DFT results

Q: What does DFT (r2SCAN) give for interstitial H in amorphous Ga-Zn oxide (Ga:Zn = 1:5) (remark: a learned potential made the glass; not checked against measurements; the RPA puts such levels lower in energy)?
A: The s.d. across samples of the charge transition level (CTL) for +1/-1 (each charge at its own lowest-energy site, hydride-only data for charge -1) is 0.13 eV.

Q: What does r²SCAN+rVV10 on rescaled r²SCAN geometries give for the bound He–vacancy pair, with the vacancy on the Si site, in ZrSi2 (Cmcm, No. 63) (the lowest of the inequivalent Si sites, He next to 4 Zr and 6 Si, including the vacancy's formation, He taken from He gas, removed Si referred to the pure element) (remark: not checked against measurements)?
A: The E_sol (no ZPE) is 2.24 eV and the energy of dissolution (r2SCAN ZPVE included) is 2.30 eV.

Q: What does LAK with a full core hole on r²SCAN geometries give for an O atom (of a hydroxyl; neighbours In at 2.12 Å (which has 5 O), In at 2.25 Å (6 O), In at 2.44 Å (6 O); H at 1.042 Å; 1.04 Å from the defect) at interstitial H (charge +1; as a hydroxyl; nearest metals In at 2.6 Å, In at 2.6 Å, In at 2.7 Å, In at 2.7 Å and In at 2.8 Å) in amorphous In-Ga-Zn-O (In:Ga:Zn = 5:1:3) (1 eV broadening, energy scale calibrated to ZnO's measured peak) (remark: such values missed their lab check; a learned potential made the glass)?
A: The rising-edge energy at 0.25 Mb in the O K-edge absorption spectrum is 532.47 eV, the intensity-weighted mean energy of the O K-edge absorption (528–548 eV) is 539.68 eV, the position of the 1st of 4 absorption peaks at the O K edge is 533.6 eV, the position of the 2nd of 4 oxygen K-edge absorption peaks is 537.9 eV, the oxygen K-edge NEXAFS peak position (3rd peak out of 4) is 540.6 eV and the location of the 4th of 4 maxima in the O K-edge absorption cross-section is 546.0 eV.

Task: estimate the r²SCAN on r²SCAN+rVV10 geometries result for an O atom (in C4H13N2O3Si; bonded to H and O; accepting an H bond from O, donating an H bond to O) of the adsorbed product of the step O-SiH(NMe2)2* + O3 → O-Si(NMe2)2(OOOH)* (earlier: SiH(NMe2)3 binds at O-H and loses NMe2 as HNMe2) on α-cristobalite SiO2(101) with 4.9 single silanols per nm² (coverage 0.61 per nm²) (remark: the product may have lower forms).
Answer: net Bader charge of the oxygen atom in the ground state -0.66 e

Task: estimate the hybrid DFT (HSE06) result for Ir on Ge's site in rutile GeO2 (P42/mnm) (net spin 1 μB at charge 0 and 0 μB at charge -1) (remark: such barriers missed their lab check, and real ones can be far lower).
Answer: classical barrier to electron trapping by the defect in charge state 0, from configuration-coordinate curves 0.02 eV, Marcus barrier for electron capture in charge state 0 0.02 eV, classical hole capture barrier at charge -1 from the configuration coordinate diagram 1.44 eV and Marcus barrier height for hole trapping at the defect with charge -1 1.39 eV

Q: What does r²SCAN with semicore states give for an O atom (bonded to 3 In and 1 Ga at 1.98 to 2.47 Å) in amorphous In-Ga-Zn-O (In:Ga:Zn = 2:3:1) (defect-free, quenched sample 3) (remark: such values missed their lab check; a learned potential made the glass)?
A: The oxygen-17 quadrupolar coupling C_Q is 2.90 MHz.

Q: What does HSE06 on r²SCAN geometries give for an In atom (bonded to 5 O; to 6 O without the defect; 2.50 Å from the defect) at an O vacancy holding one H (charge +1; as H on metal; the missing O was bonded to 2 In and 1 Zn; nearest metals Zn at 2.0 Å, In at 2.1 Å, In at 2.5 Å, Zn at 2.8 Å and Zn at 3.2 Å) in amorphous oxide of In and Zn in the atomic ratio 1:5 (remark: such values missed their lab check, which had only other elements; a learned potential made the glass)?
A: The ¹¹⁵In quadrupolar coupling constant C_Q is 222 MHz.

Task: estimate the r²SCAN ΔSCF result for the (Va_C + Al_C) complex in cubic diamond (C) (charge +1, atom: C with 4 C at 1.51 to 1.55 Å, 2.7 Å from the defect) (remark: such values missed their lab check; one k-point can split like atoms by about 0.3 eV).
Answer: C 1s initial-state CLS vs. defect-free bulk 0.67 eV

Task: estimate the hybrid DFT (HSE06) result for Al+P co-substituted Hf0.5Zr0.5O2 with the tetragonal P42/nmc structure (cation-site fractions: 3.12% Al, 3.12% P) (stress-free, one quasi-random Hf15Zr15AlPO64 cell) (remark: not checked against measurements; the tetragonal cell is distorted, and is tetragonal only on average; the cell is held, and may deform if free).
Answer: direction-averaged optical permittivity 4.49

Task: estimate the transition-state theory on HSE06-D3(BJ)//r²SCAN+rVV10 result for the reaction S (adatom) + Si (top layer) → S (top layer) + Si (adatom) (an adatom's exchange into the top layer) on 2×1-reconstructed clean Si(001) surface at +3.0% biaxial in-plane strain (2.51 nm² cell) (remark: not checked against measurements; a bare dimer is flat rather than buckled in some state; a lower path may exist; a structure isn't fully relaxed; on this stretched face a flat dimer may be lower; this method's largest rise lies between other states).
Answer: base-10 logarithm of the rate constant (s⁻¹) at 400 °C, with an intermediate as the initial state -4.1, base-10 logarithm of the rate constant (s⁻¹) at 600 °C, with an intermediate as the initial state -0.1, base-10 logarithm of the rate constant (s⁻¹) at 800 °C, with an intermediate as the initial state 2.4 and base-10 logarithm of the rate constant (s⁻¹) at 1000 °C, with an intermediate as the initial state 4.2

Q: What does hybrid DFT (HSE06) give for Cl interstitial in amorphous In-Ga-Zn-O (In:Ga:Zn = 3:1:1) (mean over sites) (remark: a learned potential made the glass; not checked against measurements; a lower hop is often missed; one hop doesn't show how mobile it is)?
A: The minimum single-hop activation energy for Cl migration, q = -1 is 1.03 eV.

Q: What does r²SCAN+rVV10 give for Ge(100)-(2×1), with one H on each dimer atom, after adsorbing 2.3 HCl per nm² (1.28 nm² cell) (remark: a rebuilt layer, which a real surface needn't reach)?
A: The mean Bader charge of added H bonded to 1 Ge is -0.29 e and the average H–Ge bond length of added H bonded to 1 Ge is 1.530 Å.

Q: What does PBE0-D3(BJ) on r²SCAN+rVV10 geometries give for the reaction Si-CH3 + H2S → Si-SH + CH4 of one molecule with one Si-CH3 bond in organosilicate glass (SiCOH) with one methyl group to three Si (modelled as Si30C10O55H30) (at the bond with the lowest transition state found) (remark: barely checked against measurements; the glass is a bond-switching model; probably about 0.2 eV too low, to judge by coupled cluster on molecules)?
A: The ETS − E(lowest state of the molecule beside the bond) is 2.50 eV.

Task: estimate the r²SCAN on r²SCAN+rVV10 geometries result for a surface Zn atom (bonded to 2 O and F, and to F of the adsorbate; 2.7 Å below the adsorbate-free surface's top heavy atom) beside reacted WF6 (split into F5W (on O and Zn) and F (on Zn)) on wurtzite ZnO(10-10) bearing 11.9 F per nm² after fluorination (coverage 0.75 per nm²) (remark: the surface is metastable, as it has a lower form; other products may be lower).
Answer: net Bader charge of the zinc atom in the ground state 1.35 e and Bader charge on Zn in the core-hole state, including the charge of the hole 1.96 e

Task: estimate the DFT (r2SCAN) result for the (H_i + Be_Ga) complex in CuAu-type In0.5Ga0.5As (In and Ga in alternate (001) planes (the real alloy is mostly random), charge 0, Cs symmetry, local vibrational mode: the 6th highest of 6) (remark: the cell may be too small; may lie within the host's longitudinal optical band).
Answer: proportion of the vibrational mode's kinetic energy localised on the beryllium of the defect 0.74, normalized kinetic energy distribution (KED) weight in the mode for a neighboring As atom 2.23 Å away from the defect's Be 0.04 and angle between the c axis and the displacement of the defect Be atom 51 deg

Q: What does DD-r²SCAN give for the Sb_N defect in AlN (net spin 0 μB at charge 0 and 1 μB at charge -1) (remark: such barriers missed their lab check, and real ones can be far lower)?
A: The classical barrier to electron trapping by the defect in charge state 0, from configuration-coordinate curves is 0.11 eV.